Crystal; Space group; Theory; Result
monoclinic Ga2Te2Se; Cc; r2SCAN+rVV10 and r2SCAN; "maximum e_33 over all directions 0.19 C m⁻²; maximum longitudinal piezoelectric coefficient d_33* 2.9 pC/N; maximum shear piezoelectric charge constant 5.2 pC/N; magnitude of the hydrostatic piezoelectric coefficient d_h 3.5 pC/N; largest longitudinal piezoelectric voltage constant 22.8 mV m/N; highest electromechanical coupling constant K² (thickness mode) 0.3 %"
orthorhombic Nb2PS10; P21212; r2SCAN+rVV10 and r2SCAN; "maximum e_33 over all directions 0.02 C m⁻²; maximum longitudinal piezoelectric coefficient d_33* 1.2 pC/N; magnitude of the hydrostatic piezoelectric coefficient d_h 0.0 pC/N; largest longitudinal piezoelectric voltage constant 24.8 mV m/N; highest electromechanical coupling constant K² (thickness mode) 0.0 %; max. thickness-shear k² 0.1 %"
tetragonal Hf2Pt2GaSb; I-42d; r2SCAN meta-GGA; "maximum e_33 over all directions 0.26 C m⁻²; maximum longitudinal piezoelectric coefficient d_33* 1.6 pC/N; maximum shear piezoelectric charge constant 3.0 pC/N; magnitude of the hydrostatic piezoelectric coefficient d_h 0.0 pC/N; largest longitudinal piezoelectric voltage constant 9.5 mV m/N; highest electromechanical coupling constant K² (thickness mode) 0.2 %"
gamma-Bi2MoO6; -; r2SCAN meta-GGA; "maximum e_33 over all directions 3.63 C m⁻²; maximum longitudinal piezoelectric coefficient d_33* 45.2 pC/N; maximum shear piezoelectric charge constant 77.5 pC/N; magnitude of the hydrostatic piezoelectric coefficient d_h 46.9 pC/N; largest longitudinal piezoelectric voltage constant 96.0 mV m/N; highest electromechanical coupling constant K² (thickness mode) 33.7 %"